First-principles data

Formula; Symmetry; Case; Functional; Remark; Result
zinc-blende ZnPo; -; gold on the zinc site (Au_Zn), 1 in 16; r2SCAN+D3(BJ)-ATM+SOC; -; substitution energy 0.9 eV
Fe9Ge(010); C2/m, monoclinic; 4.0 Å film; MACE-MPA-0 (machine-learned potential); -; surface energy 2.1 J/m2
ordered FrNa0.5Li0.5Te; P-4m2, tetragonal; -; r2SCANh; -; calculated band gap 2.8 eV
BaAg2Al(10-10); P63/mmc, hexagonal; 11.9 Å film; v2-sregTM; -; density of states within about 0.2 eV of the Fermi level 0.656 states/eV per atom
MoNi7; Amm2, orthorhombic; -; r2SCAN+rVV10; -; density of states within about 0.4 eV of the Fermi level 1.368 states/eV per atom
Nb3S4; P63/m; C substituting for S (6-fold site), 1 in 16; r2SCAN; -; "lattice constant a 9.555 Å; lattice constant c 3.377 Å; mean distance from the doped site to its 6 nearest neighbours 2.353 Å; change in volume per atom -2.104 %"
Pd3Au2In2Sn(11-20); R3m, rhombohedral; 6.6 Å film; PBEsol; -; work function 4.6 eV
La2RhSe; R-3m; (11-20) surface, 6.2 Å film; PET-OMat-S (machine-learned potential); -; surface energy 0.9 J/m2
NbW4Mo(100); C2/m, monoclinic; 7.8 Å film; r2SCAN+SOC; -; density of states within about 0.2 eV of the Fermi level 0.768 states/eV per atom
Mg2BeCd3Te6; P3m1, trigonal; antimony on the tellurium site (Sb_Te) (site 3 of 6), 4.17% Sb; r2SCAN; -; "lattice constant a 4.495 Å; lattice constant c 22.42 Å; mean distance from the doped site to its 4 nearest neighbours 2.781 Å; change in volume per atom -0.024 %"
Sc3VRu4(110); P4/mmm, tetragonal; 8.8 Å film; PET-OMat-S (machine-learned potential); -; surface energy 1.9 J/m2
CoPt2Ni3(10-10); P-3m1, trigonal; 6.8 Å film; LDA; -; "density of states within about 0.2 eV of the Fermi level 1.610 states/eV per atom; spin polarisation near the Fermi level -68.02 %; largest spin moment on one atom 1.939 μB"
magnesium germanium arsenide; I-42d, tetragonal; silver on the magnesium site (Ag_Mg), 1 in 10; HSE06; doubtful: it includes the strain energy of another functional's geometry; substitution energy 2.2 eV
CaPb2Br6; C2/m, monoclinic; isolated sheet, 1 layer; rVV10; -; electron affinity 4.1 eV
MnRh2Al; Fm-3m; (110) surface, 8.4 Å film; optB86b-vdW; -; net moment 1.1 μB/atom
TiMoAl6; P4/mmm, tetragonal; neutral aluminum antisite on the molybdenum site (Al_Mo), 32-atom cell, from the pure elements; HSE06; doubtful: it includes the strain energy of another functional's geometry; defect formation energy 2.4 eV